Calculated properties

Task: estimate the LDA result for Al2Cd5 (C2/c, #15) (remark: doubtful).
Answer: electronic DOS in a window of about ±0.4 eV centered on the Fermi energy 0.361 states/eV per atom